DFT results

r2SCAN+D3(BJ) predicts that an ultrathin sheet of NbAuS3 (P2_1/m, No. 11) (1 ML) has an energy of cleavage of 0.47 J m⁻².